DFT results

Q: What does r2SCAN+rVV10 give for a freestanding (100)-oriented tetragonal HfO$_2$ (P42/nmc) thin film with a thickness of 8 cation layers (3.6 × 3.6 × 5.2 Å cell setting, each surface with 1 × (2 N in place of 3 O) per 37 Å² cell) (remark: not checked against measurements; it may have no barrier to the lower form; only metastable)?
A: The interlayer separation Δz between cation planes 1 and 2 (plane 1 at the surface, two-face average) is 1.630 angstrom, the interlayer separation Δz between cation planes 2 and 3 (plane 1 at the surface, two-face average) is 1.694 angstrom, the interlayer separation Δz between cation planes 3 and 4 (plane 1 at the surface, two-face average) is 1.905 angstrom and the interlayer separation Δz between cation planes 4 and 5 (plane 1 at the surface, two-face average) is 1.682 angstrom.

Task: estimate the r2SCAN+rVV10 result for a free-standing Hf$_{0.5}$Zr$_{0.5}$O$_2$ slab (parent phase: polar orthorhombic Pca21, orientation: (110), cation layers: 8) (polar axis: c, cation order: alternating Hf/Zr planes, biaxial strain: +1.5%, adsorbates: none) (remark: not checked against measurements).
Answer: interlayer separation Δz between cation planes 1 and 2 (plane 1 at the surface, two-face average) 1.250 angstrom, interlayer separation Δz between cation planes 2 and 3 (plane 1 at the surface, two-face average) 2.236 angstrom, interlayer separation Δz between cation planes 3 and 4 (plane 1 at the surface, two-face average) 1.445 angstrom and interlayer separation Δz between cation planes 4 and 5 (plane 1 at the surface, two-face average) 2.137 angstrom

Q: What does r2SCAN+rVV10 give for a freestanding ZrO$_2$ membrane with (100) faces and 6 cation layers, derived from the monoclinic P21/c polymorph (double-sided H$_2$O adsorption, 2 per side per 28 Å² cell) (remark: not checked against measurements)?
A: The interlayer separation Δz between cation planes 1 and 2 (plane 1 at the surface, two-face average) is 2.269 angstrom, the interlayer separation Δz between cation planes 2 and 3 (plane 1 at the surface, two-face average) is 2.801 angstrom and the interlayer separation Δz between cation planes 3 and 4 (plane 1 at the surface, two-face average) is 2.262 angstrom.